DFT results

Crystal	Symmetry	System	Theory	Remark	Result
pseudomorphic V film on monolayer MoS2	-	-	r2SCAN+rVV10	-	smaller principal misfit strain relative to its own bcc (110) plane (tensile positive) 6.6 %; larger principal misfit strain relative to its own bcc (110) (tensile positive) 30.6 %; coherency strain relative to fcc (111) with the same volume per atom (tensile positive) 19.7 %
CNH adsorbed on Ru(10-15)	-	-	optB88-vdW//rev-vdW-DF2	the same calculation in rev-vdW-DF2 missed its lab check	ΔE_form with CH4, NH3 and H2 gases as the energy reference 0.39 eV
glassy Si4O5N2	-	reaction Si-N + H2O → Si-OH + H-N of one molecule with one Si-N bond, one representative bond, length 1.73 Å, reacting Si center with 2 O and 2 N neighbors, departing N with 3 Si at 107° and 129° relative to the bond	rev-vdW-DF2 on r2SCAN+rVV10 geometries	barely checked against measurements; a learned potential made the glass; other bonds change too; probably about 0.2 eV too low, to judge by coupled cluster on molecules; includes the molecule's move from another atom, where it may react more easily; the attacked bond doesn't fully break	transition-state energy above the molecule's lowest state beside the bond 1.89 eV
Al(NiPr2) + Cl⁻ channel of DEA to gaseous AlCl(NiPr2)	-	-	PBE0-D3(BJ)//ωB97X-D3(BJ)	not checked against measurements	thermochemical threshold at 0 K -0.12 eV
C6H6 adsorbed on Si-terminated Mo5Si3(110)	-	-	optB88-vdW//rev-vdW-DF2	the same calculation in rev-vdW-DF2 missed its lab check	E_ad (negative = bound) -0.42 eV; ΔE_form (ref. CH4(g) and H2(g)) 5.86 eV
gas-phase reaction InCl2(OEt) → InCl2(OH) + C2H4	-	-	r2SCAN-D4//PBE0-D3(BJ)	not checked against measurements	reaction enthalpy ΔH_r at T = 298 K 61.5 kJ mol⁻¹
initially uncovered monoclinic-phase ZrO2 (-111) facet following adsorption of 1.5 HBr per square nanometre	-	1.33 nm^2 surface supercell	r2SCAN+rVV10	-	surface-modification-induced change in vacuum level relative to the electrostatic potential at the slab center 0.31 eV
gas-phase abstraction pathway from YCl3 + SiH3 to YCl2 + SiH3Cl	-	-	ωB97X-D3(BJ)	-	internuclear separation of the reacting Y–Cl bond in the first reactant 2.43 Å; first-reactant Mayer bond order for the Y–Cl bond that undergoes reaction 1.02; Hirshfeld charge of Y in the first reactant 0.87 e
α-cristobalite SiO2(101) with 4.9 single Si-OH groups per nm²	-	reaction O-AlMe(OiPr)* + H → O-Al(OiPr)* + CH4 (ligand's removal by a hydrogen atom; following O-H* + AlMe2(OiPr) → O-AlMe(OiPr)* + CH4; the grafted Al is bonded to one O and one OH of the surface), periodic surface cell, 1.63 nm²	ωB97M-V//r2SCAN+rVV10	not checked against measurements	adsorption energy of the reactant before it reacts (negative values mean binding) 0.12 eV; reaction energy from separated reactants to separated products -0.66 eV; reaction energy ΔE, separated reactants → adsorbed products (before desorption) -0.89 eV; ΔE_des of the gaseous product 0.23 eV
PZT 50/50 (Pb2ZrTiO6)	R3m	Al-on-Ti substitution	DD-RSH-CAM	a lower state may be missing; this method missed its lab check	(1+/1-) thermodynamic transition level above the valence band edge 0.57 eV; (1+/1-) thermodynamic transition level below the conduction band edge 3.82 eV
amorphous Al2O3 film with TiN(001) top and bottom electrodes and 5.2 × 10¹⁴ cm⁻² of extra oxygen	-	Ti atom (bonded to 4 N at 2.02 to 2.15 Å and 2 O at 2.03 to 2.22 Å; 2.2 Å from the defect's centre; in the electrode's outer plane) at an N vacancy (in the electrode's outer plane) in a stack	PBEsol ΔSCF on r2SCAN geometries	atoms' shifts narrowly missed their lab check; one small model of the interface; the stack has a lower, rebuilt form; includes a wider rearrangement of the stack; atoms move off their sites	BE(Ti 2p3/2) from the Fermi level after calibration against a single measured line 456.16 eV; ΔBE of Ti 2p (reference: mean line inside the electrode, defect absent) 0.68 eV; initial-state term of the Ti 2p XPS chemical shift, measured from the mean peak position within the electrode of the model without the defect 0.76 eV; Ti 2p BE shift due to core-hole screening, relative to the mean line inside the electrode with the defect absent -0.08 eV
native-oxide model for ruthenium consisting of a disordered RuO2 layer on Ru(0001) with 3.8 OH per square nanometre	-	MoOF4 adsorbed, 1.57 nm² surface unit cell, gas-phase pressure of 10 Pa	transition-state theory on optB88-vdW//r2SCAN+rVV10	not checked against measurements; a structure isn't fully relaxed; its electronic state is in doubt; one patch of a glass that a learned potential made; the reference surface relaxed to a lower form	log10 of the equilibrium fractional coverage by the intact molecule at 250 °C, ignoring reactions 0.0
fcc Au symmetric tilt Σ5 (310)/[001] GB with K solute	-	replacing Au at the most open boundary site, coverage of one solute atom per 0.54 nm²	r2SCAN	this method missed its lab check	E_seg relative to a substitutional site in bulk Au (negative if bound) -1.30 eV
one Li atom on free-standing monolayer 1T-ZrS2 with one S vacancy in the upper face	-	-	RPBE on r2SCAN+rVV10 geometries	not checked against measurements	penetration barrier from above, relative to the landing site 2.10 eV; ΔE‡ for upward passage through the sheet, relative to the landing site on the lower face 2.01 eV
Ge in place of one Mo atom 0.1 Å below the Mo/Si-terminated tetragonal MoSi2(110) surface	-	-	rev-vdW-DF2	-	perpendicular height of germanium measured from the outermost atoms of the clean surface 0.07 Å; Ge offset from the lattice site 0.30 Å; distance from the germanium atom to its nearest silicon neighbor 2.60 Å; distance from the germanium atom to its nearest molybdenum neighbor 3.05 Å; Bader effective charge of Ge -0.08 e; maximum host-atom displacement 0.24 Å
C2H5* + O* → C2H4* + OH* on Ir(111)	-	-	harmonic transition-state theory on r2SCAN+rVV10//rev-vdW-DF2	the same calculation in rev-vdW-DF2 missed its lab check on barriers	log10(k_f/s⁻¹) at 200 °C, per site at unit coverages 0.8; log10(k_f/s⁻¹) at 300 °C, per site at unit coverages 2.8; log10(k_f/s⁻¹) at 400 °C, per site at unit coverages 4.2; lg(k_rev/s⁻¹) at 300 °C, site-normalised, unit coverages 2.4